{"formula": "adsorbate-free CoSi2(111) cut to expose an intact Si-Co-Si sandwich layer", "case": "O atom (bonded to H and C; donating an H bond to O) of intact adsorbed hexafluoroacetylacetone (enol), 0.91 nm⁻² coverage", "xc": "PBEsol ΔSCF on r2SCAN+rVV10 geometries", "remark": "not checked against measurements", "core-level O 1s binding-energy shift (relative to O bonded to H and C in gaseous Hhfac, after adding the adsorbate-free surface's work function) [eV]": -3.00}
{"formula": "non-crystalline In–Ga–Zn oxide with [In]:[Ga]:[Zn] = 4:1:1", "case": "O atom (neighbours Ga at 1.81 Å (which has 4 O), In at 2.18 Å (6 O), In at 2.20 Å (5 O); 2.52 Å from the defect) at an O vacancy (charge +2; the missing O was bonded to 3 In and 1 Ga; nearest metals In at 2.2 Å, Ga at 2.2 Å, In at 2.4 Å, In at 2.7 Å and Zn at 3.0 Å)", "xc": "HSE06 ΔSCF on r2SCAN geometries", "remark": "not checked against measurements; a learned potential made the glass; includes a lasting rearrangement of the glass; without the cell's charged background, about 0.2 eV higher per unit of positive charge", "O 1s core-level shift (CLS) from the mean O binding energy in the pristine film [eV]": 0.30}
{"formula": "orthorhombic Hf0.5Zr0.5O2 slab between the (111) surfaces of two TiN electrodes", "case": "O atom (bonded to 2 Ti at 2.12 to 2.32 Å and 2 Zr at 2.13 to 2.17 Å; 2.9 Å from the defect's centre; 1.6 Å into the orthorhombic Hf0.5Zr0.5O2 from the electrode's outer plane that the polarization points towards) at Al on Ti's site (in the electrode's outer plane that the polarization points towards) in a stack", "xc": "r2SCAN ΔSCF", "remark": "atoms' shifts narrowly missed their lab check; one small model of the interface; includes a wider rearrangement of the stack; atoms move off their sites; the stack's own moments are left out; the shift's zero is unsure by a few tenths of an eV", "core-level O 1s binding-energy shift (relative to the mean line 3 to 5.5 Å from the metal in the orthorhombic Hf0.5Zr0.5O2 without the defect) [eV]": -0.60}
{"formula": "hydroxyl-terminated bixbyite In2O3(111) with 3.4 bridging OH groups per square nanometer", "case": "O atom (in CH3O3S; bonded to S, and to In of the surface; one of 3 alike) of the adsorbed product of the step OH* + MeSO3H → O3SMe* + H2O, 0.56 nm⁻² coverage", "xc": "r2SCAN ΔSCF on r2SCAN+rVV10 geometries", "remark": "not checked against measurements; the product may have lower forms", "O 1s XPS chemical shift from O bound to S in gas-phase methanesulfonic acid (MSA) [eV]": -1.54, "initial-state part of the O 1s shift (relative to O bonded to S in gaseous MeSO3H) [eV]": 0.08, "final-state (screening) part of the O 1s shift (relative to O bonded to S in gaseous MeSO3H) [eV]": -1.62}
{"formula": "amorphous In-Ga-Zn oxide (In:Ga:Zn = 10:1:1)", "case": "O atom (neighbours In at 2.04 Å (which has 5 O), In at 2.08 Å (6 O), In at 2.09 Å (5 O)), defect-free, quenched sample 4", "xc": "LAK ΔSCF on r2SCAN geometries", "remark": "not checked against measurements; a learned potential made the glass", "O 1s core-level shift (CLS) from the mean O binding energy in the pristine film [eV]": -0.27}
{"formula": "a-HfO2-coated a-InGa3Zn2O8", "case": "O atom (bonded to 3 Hf at 2.01 to 2.16 Å; 5.9 Å into the amorphous HfO2 from the interface) in a stack", "xc": "HSE06 ΔSCF", "remark": "atoms' shifts narrowly missed their lab check; one small model of the interface; includes this model's interface dipole", "O 1s chemical shift from the average binding energy in the bulk-like region of the amorphous InGa3Zn2O8 [eV]": -0.49}
{"formula": "amorphous In-Ga-Zn oxide (In:Ga:Zn = 5:1:6)", "case": "O atom (neighbours Ga at 1.86 Å (which has 4 O), Zn at 1.99 Å (4 O), Zn at 2.05 Å (4 O), Zn at 2.14 Å (4 O)), defect-free, quenched sample 3", "xc": "HSE06 ΔSCF on r2SCAN geometries", "remark": "not checked against measurements; a learned potential made the glass", "O 1s core-level shift (CLS) from the mean O binding energy in the pristine film [eV]": 0.97}
{"formula": "metal-insulator-metal stack (amorphous SiO2, Mo(110) electrodes, O excess of 1.8 atoms/nm²)", "case": "O atom (bonded to 2 Si at 1.62 to 1.63 Å with an angle of 126°; 4.2 Å into the amorphous SiO2 from the electrode's outer plane) in a stack", "xc": "r2SCAN ΔSCF", "remark": "atoms' shifts narrowly missed their lab check; one small model of the interface; the stack has a lower, rebuilt form; the shift's zero is unsure by a few tenths of an eV", "O 1s core-level shift with respect to the mean binding energy in a-SiO2 3–5.5 Å from the metal [eV]": 0.07}
{"formula": "amorphous InZnO_x (In/Zn = 1/5)", "case": "O atom (of a hydroxyl; neighbours Zn at 1.95 Å (which has 4 O), In at 2.23 Å (5 O); H at 0.996 Å; 1.0 Å from the defect) at interstitial H (charge -1; as a hydroxyl; nearest metals Zn at 2.4 Å, Zn at 2.5 Å, In at 2.6 Å, Zn at 2.7 Å and In at 2.9 Å)", "xc": "r2SCAN ΔSCF", "remark": "a learned potential made the glass; it may ionize in a larger cell; metals trap two of the electrons, and in HSE06 such forms are almost never as stable as charge +1; without the cell's charged background, about 0.2 eV higher per unit of positive charge", "O 1s core-level shift (CLS) from the mean O binding energy in the pristine film [eV]": 0.10}
{"formula": "low quartz (SiO2)", "case": "Al-Ge pair (Al_{Si}–Ge_{Si}), charge -1, atom: O with 1 Ge at 1.70 Å and 1 Al at 1.74 Å, 1.7 Å from the defect", "xc": "HSE06 ΔSCF on r2SCAN geometries", "remark": "such values missed their lab check", "O 1s binding energy shift with respect to the pristine bulk [eV]": -2.32}
{"formula": "β-Si3N4", "sg": "P63/m", "case": "C on N's site next to interstitial O, charge -1, on the N site with 3 Si at 1.73 to 1.74 Å, atom: O with 1 C at 1.49 Å and 1 Si at 1.87 Å, part of the defect", "xc": "r2SCAN ΔSCF", "remark": "such values missed their lab check", "ΔE_B(O 1s) relative to O_N (q = +1) [eV]": -4.36, "initial-state O 1s binding-energy shift with respect to the O_N defect with charge +1 [eV]": -4.03, "O 1s XPS shift due to final-state effects (referenced to oxygen substituting for nitrogen in the +1 charge state) [eV]": -0.33}
{"formula": "non-crystalline In–Ga–Zn oxide with [In]:[Ga]:[Zn] = 1:1:4", "case": "O atom (of a hydroxyl; neighbours Zn at 2.02 Å (which has 4 O), In at 2.10 Å (4 O), Zn at 2.34 Å (5 O); H at 1.009 Å; 1.01 Å from the defect) at interstitial H (charge -1; as a hydroxyl; nearest metals In at 2.5 Å, Zn at 2.7 Å, Zn at 2.7 Å, Zn at 2.7 Å and Zn at 2.7 Å)", "xc": "HSE06 ΔSCF on r2SCAN geometries", "remark": "a learned potential made the glass; metals trap two of the electrons, and in HSE06 such forms are almost never as stable as charge +1; includes a lasting rearrangement of the glass; without the cell's charged background, about 0.2 eV higher per unit of positive charge", "O 1s core-level shift (CLS) from the mean O binding energy in the pristine film [eV]": 0.27}
{"formula": "non-crystalline InGaZnO4", "case": "O atom (neighbours Zn at 1.86 Å (which has 3 O), In at 2.04 Å (5 O), In at 2.10 Å (5 O); 3.3 Å from the defect) at an O vacancy (charge +2; the missing O was bonded to 2 In and 1 Ga; nearest metals In at 2.3 Å, Ga at 2.9 Å, In at 3.0 Å, Ga at 3.7 Å and Ga at 3.8 Å)", "xc": "HSE06 ΔSCF on r2SCAN geometries", "remark": "not checked against measurements; a learned potential made the glass; without the cell's charged background, about 0.2 eV higher per unit of positive charge", "O 1s core-level shift (CLS) from the mean O binding energy in the pristine film [eV]": -0.13}
{"formula": "HfO2/SiO2 (both amorphous) between (001)-oriented TiN electrodes with O added at an areal density of 1.7 nm⁻²", "case": "added O atom (bonded to 1 Ti at 2.02 Å and 2 Hf at 2.08 to 2.09 Å; 2.0 Å into the amorphous HfO2 from the electrode's outer plane) at interstitial O (2.0 Å into the amorphous HfO2 from the electrode's outer plane) in a stack", "xc": "r2SCAN ΔSCF", "remark": "atoms' shifts narrowly missed their lab check; one small model of the interface; includes a wider rearrangement of the stack; atoms move off their sites; the shift's zero is unsure by a few tenths of an eV", "O 1s BE shift (reference: mean peak position in defect-free amorphous HfO2, 3–5.5 Å from the metal) [eV]": -0.77}
{"formula": "clean Co(0001) surface", "case": "O atom (bonded to H and C) of intact adsorbed HCOOH, 1.19 nm⁻² coverage", "xc": "PBEsol ΔSCF on r2SCAN+rVV10 geometries", "remark": "not checked against measurements", "XPS chemical shift of O 1s vs. O bonded to H and C in the free HCOOH molecule, corrected by adding the adsorbate-free surface's work function [eV]": -2.37}
{"formula": "non-crystalline In–Ga–Zn oxide with [In]:[Ga]:[Zn] = 5:1:3", "case": "O atom (of a hydroxyl; neighbours Zn at 2.04 Å (which has 4 O), Zn at 2.11 Å (4 O), In at 2.30 Å (5 O); H at 0.991 Å; 0.99 Å from the defect) at an O vacancy holding two H (charge +2; as one H on metal and a hydroxyl; the missing O was bonded to 2 In and 1 Zn; nearest metals In at 2.0 Å, In at 2.1 Å, Zn at 2.3 Å, In at 3.2 Å and Zn at 3.3 Å)", "xc": "r2SCAN ΔSCF", "remark": "a learned potential made the glass; without the cell's charged background, about 0.2 eV higher per unit of positive charge", "O 1s core-level shift (CLS) from the mean O binding energy in the pristine film [eV]": 1.46}
{"formula": "amorphous SiO2 on (-201) β-Ga2O3", "case": "O atom (bonded to 1 Si at 1.66 Å and 3 Ga at 2.05 to 2.21 Å; 1.3 Å into the β-Ga2O3 from the interface) in a stack", "xc": "HSE06 ΔSCF", "remark": "atoms' shifts narrowly missed their lab check; one small model of the interface", "O 1s CLS vs. the average BE in the β-Ga2O3 interior [eV]": 1.16}
{"formula": "hexagonal La2O3", "case": "Sn replacing La (Sn_{La}), charge -1, atom: O with 1 Sn at 2.19 Å and 3 La at 2.39 Å, 2.2 Å from the defect", "xc": "PBEsol ΔSCF on r2SCAN geometries", "remark": "such values missed their lab check", "O 1s BE shift referenced to the same crystallographic site in the pristine host [eV]": 0.02, "ΔE_B(O 1s) relative to the perfect-crystal O site average [eV]": 0.15}
{"formula": "HfO2/SiO2 bilayer on (001)-oriented Si0.75Ge0.25 epitaxially strained to the Si lattice", "case": "O atom (bonded to 1 Si at 1.61 Å and 2 Hf at 2.11 to 2.26 Å; 0.4 Å into the amorphous SiO2 from the SiO2/HfO2 interface nearest the channel's lower face) in a stack", "xc": "HSE06 ΔSCF", "remark": "atoms' shifts narrowly missed their lab check; one small model of the interface; the alloy is an ordered stand-in", "O 1s binding energy shift with respect to the average peak position within the amorphous SiO2 on the upper surface of the channel [eV]": -0.32}
{"formula": "Al2O3/GaN(0001) interface", "case": "O atom (bonded to 3 Al at 1.74 to 1.88 Å; 2.7 Å from the defect's centre; 2.9 Å into the amorphous Al2O3 from the interface at the Ga face (0001) of GaN) at an O vacancy (charge 0; 4.8 Å into the amorphous Al2O3 from the interface at the Ga face (0001) of GaN) in a stack", "xc": "PBEsol ΔSCF on HSE06 geometries", "remark": "atoms' shifts narrowly missed their lab check; one small model of the interface; the glass has partly ordered", "E_B(O 1s, with defect) − E_B(O 1s, same atom without defect) [eV]": -0.26, "O 1s binding-energy shift excluding final-state screening, vs. the same atom with no defect [eV]": -0.07, "final-state contribution to the O 1s core-level shift relative to the same atom without the defect [eV]": -0.19}
{"formula": "hydroxylated α-Al2O3(0001), with 15.3 bridging OH per nm²", "case": "O atom (in a molecule with no bond to the surface; bonded to H and C; accepting 2 H bonds from O, donating an H bond to O) of intact adsorbed iPrOH, coverage 0.73 per nm²", "xc": "HSE06 ΔSCF on r2SCAN+rVV10 geometries", "remark": "not checked against measurements", "core-level O 1s binding-energy shift (relative to O bonded to H and C in gaseous iPrOH) [eV]": -1.97}
{"formula": "non-crystalline In–Ga–Zn oxide with [In]:[Ga]:[Zn] = 4:2:3", "case": "O atom (neighbours Ga at 1.81 Å (which has 4 O), Ga at 1.87 Å (4 O), Ga at 1.91 Å (4 O); 2.42 Å from the defect) at an O vacancy (charge +2; the missing O was bonded to 2 In and 2 Ga; nearest metals Ga at 2.3 Å, In at 2.3 Å, Ga at 2.6 Å, In at 2.6 Å and In at 3.4 Å)", "xc": "LAK ΔSCF on r2SCAN geometries", "remark": "not checked against measurements; a learned potential made the glass; without the cell's charged background, about 0.2 eV higher per unit of positive charge", "O 1s core-level shift (CLS) from the mean O binding energy in the pristine film [eV]": 1.52}
{"formula": "amorphous InGaO_x (In/Ga = 2/1)", "case": "O atom (of those within 4 Å) whose 1s level changes most at an O vacancy (charge +2)", "xc": "LAK ΔSCF on r2SCAN geometries", "remark": "not checked against measurements; a learned potential made the glass; without the cell's charged background, about 0.2 eV higher per unit of positive charge; some sites aren't minima in HSE06; some sites include a lasting rearrangement of the glass", "ΔE_B(O 1s) relative to the O average in the defect-free film (mean of 7 sites) [eV]": 0.61, "minimum ΔE_B(O 1s) over 7 sites, referenced to the mean for O in the defect-free film [eV]": 0.14, "E_b(O 1s, highest of 7 sites) − E_b(O 1s, defect-free film mean) [eV]": 1.30}
{"formula": "cubic Y2O3", "sg": "No. 206", "case": "Sb replacing Y (Sb_{Y}), charge 0, on the Y site with 6 O at 2.28 Å, atom: O with 1 Sb at 2.14 Å and 3 Y at 2.32 to 2.42 Å, 2.1 Å from the defect", "xc": "HSE06 ΔSCF on r2SCAN geometries", "remark": "such values missed their lab check", "O 1s binding energy shift with respect to the pristine bulk [eV]": 0.37}
{"formula": "metal-insulator-metal stack (amorphous Al2O3, Mo(110) electrodes, O excess of 6.2 atoms/nm²)", "case": "O atom (bonded to 2 Al at 1.70 to 1.85 Å and 1 Mg at 1.98 Å; bonded to the added Mg; 3.3 Å into the amorphous Al2O3 from the electrode's outer plane) at Mg on Al's site (2.5 Å into the amorphous Al2O3 from the electrode's outer plane) in a stack", "xc": "LAK ΔSCF on r2SCAN geometries", "remark": "atoms' shifts narrowly missed their lab check; one small model of the interface; the stack has a lower, rebuilt form", "E_B(O 1s, with defect) − E_B(O 1s, same atom without defect) [eV]": -0.80}
{"formula": "monoclinic HfO2", "case": "Au replacing Hf (Au_{Hf}), charge -1, atom: O with 3 Hf at 2.04 to 2.16 Å, 3.0 Å from the defect", "xc": "PBEsol ΔSCF on r2SCAN geometries", "remark": "such values missed their lab check", "O 1s BE shift referenced to the same crystallographic site in the pristine host [eV]": -0.99, "ΔE_B(O 1s) relative to the perfect-crystal O site average [eV]": -0.76}
{"formula": "non-crystalline In–Ga–Zn oxide with [In]:[Ga]:[Zn] = 1:3:6", "case": "O atom (neighbours Ga at 1.93 Å (which has 4 O), Zn at 2.00 Å (4 O), Zn at 2.00 Å (4 O), In at 2.51 Å (5 O); 2.87 Å from the defect) at an O vacancy (charge +2; the missing O was bonded to 1 In and 2 Zn; nearest metals In at 2.3 Å, Zn at 2.6 Å, Zn at 2.9 Å, Zn at 2.9 Å and Zn at 3.1 Å)", "xc": "r2SCAN ΔSCF", "remark": "not checked against measurements; a learned potential made the glass; without the cell's charged background, about 0.2 eV higher per unit of positive charge", "O 1s core-level shift (CLS) from the mean O binding energy in the pristine film [eV]": 0.35}
{"formula": "a-Al2O3-coated a-SiO2", "case": "O atom (bonded to 1 Si at 1.64 Å and 1 Al at 1.68 Å with an angle of 129°; 3.5 Å from the defect's centre; 0.7 Å into the amorphous SiO2 from the interface) at interstitial H (charge +1; 1.5 Å into the amorphous SiO2 from the interface) in a stack", "xc": "PBEsol ΔSCF on HSE06 geometries", "remark": "atoms' shifts narrowly missed their lab check; one small model of the interface; includes a wider rearrangement of the stack; includes this model's interface dipole; not converged with the cell's size", "O 1s CLS vs. mean BE inside defect-free a-Al2O3 [eV]": 0.25, "O 1s initial-state shift with respect to the average binding energy in the interior of the amorphous Al2O3 without the defect [eV]": -0.02}
{"formula": "a-HfO2-coated a-SiO2", "case": "O atom (bonded to 2 Si at 1.64 to 1.81 Å and 1 Hf at 2.21 Å; 2.2 Å from the defect's centre; 1.8 Å into the amorphous SiO2 from the interface) at interstitial H (charge -1; 0.9 Å into the amorphous SiO2 from the interface) in a stack", "xc": "r2SCAN ΔSCF on HSE06 geometries", "remark": "atoms' shifts narrowly missed their lab check; one small model of the interface", "E_B(O 1s, with defect) − E_B(O 1s, same atom without defect) [eV]": 1.33}
{"formula": "amorphous In-Zn oxide (In:Zn = 1:1)", "case": "O atom (neighbours Zn at 1.92 Å (which has 4 O), Zn at 2.02 Å (4 O), Zn at 2.07 Å (4 O), In at 2.16 Å (5 O)), defect-free, quenched sample 1", "xc": "HSE06 ΔSCF on r2SCAN geometries", "remark": "not checked against measurements; a learned potential made the glass", "O 1s core-level shift (CLS) from the mean O binding energy in the pristine film [eV]": 0.41}
{"formula": "amorphous In-Ga oxide (In:Ga = 1:1)", "case": "O atom (of a hydroxyl; neighbours In at 2.17 Å (which has 5 O), In at 2.34 Å (6 O), In at 2.59 Å (7 O); H at 0.980 Å; 0.98 Å from the defect) at interstitial H (charge +1; as a hydroxyl; nearest metals In at 2.7 Å, In at 2.7 Å, In at 2.9 Å, Ga at 2.9 Å and In at 3.0 Å)", "xc": "r2SCAN ΔSCF", "remark": "a learned potential made the glass; without the cell's charged background, about 0.2 eV higher per unit of positive charge", "O 1s core-level shift (CLS) from the mean O binding energy in the pristine film [eV]": 1.15}
{"formula": "non-crystalline In–Ga–Zn oxide with [In]:[Ga]:[Zn] = 1:3:2", "case": "O atom (neighbours Ga at 1.86 Å (which has 4 O), Ga at 1.99 Å (4 O), Zn at 2.00 Å (4 O), In at 2.38 Å (5 O); 2.38 Å from the defect) at an O vacancy holding one H (charge +1; as H on metal; the missing O was bonded to 2 In and 1 Ga; nearest metals Ga at 1.8 Å, In at 2.1 Å, In at 2.2 Å, Ga at 3.1 Å and Ga at 3.2 Å)", "xc": "HSE06 ΔSCF on r2SCAN geometries", "remark": "not checked against measurements; a learned potential made the glass; without the cell's charged background, about 0.2 eV higher per unit of positive charge", "O 1s core-level shift (CLS) from the mean O binding energy in the pristine film [eV]": 0.56}